substrate-free ZrO2 film with a thickness of 12 cation layers, cut parallel to the (101) plane of the polar Pca21 crystal, polar axis c, bare, faces named by its polarization as cut
functional: r2SCAN+rVV10
remark: not checked against measurements; the film left that phase as it relaxed, and what it became depends on the search
excess energy per surface area (mean of both faces, relative to the crystal): 2.087 J/m²
energy relative to the bulk monoclinic (P21/c) phase: 437.2 meV per cation
vacuum level at the polarization's positive face minus that at its negative face: 0.01 eV

substrate-free HfO2 film with a thickness of 8 cation layers, cut parallel to the (011) plane of the polar Pca21 crystal, polar axis c, with 1 × (O added as a peroxide) on each face per 37 Å² cell
functional: HSE06 on r2SCAN+rVV10 geometries
remark: not checked against measurements; includes the effect of the field from its faces' net charge; it may have no barrier to the lower form; only metastable
excess energy per surface area (mean of both faces, relative to the crystal and free O2 at 0 K): 1.834 J/m²
energy relative to the bulk monoclinic (P21/c) phase and free O2 at 0 K: 603.8 meV per cation